PBE0-D3(BJ)/SMD//B3LYP-D4 predicts that aqueous In-P scission with HF as the etching species (InCl2(H2O)-PH2 cluster for InP) (3 further explicit waters, etchant at 1 mol/L, a path on which the metal first binds the new group) (remark: this method missed its lab check; includes the metal's uptake of water; the metal may hold too few waters) has a product-complex free energy at 25 °C, referenced to the free reactants of 28.3 kJ mol⁻¹.

binary-encounter-Bethe (BEB) theory on Hartree-Fock orbitals with an ωB97M-V threshold gives gaseous Rh(SiH3)(CO)3 (name: tricarbonyl(silyl)rhodium) (remark: not checked against measurements; Hartree-Fock's electronic state may differ from DFT's) a maximum total electron-impact ionization cross section of 16.7 Å² and an incident electron energy at maximum ionization cross section of 84 eV.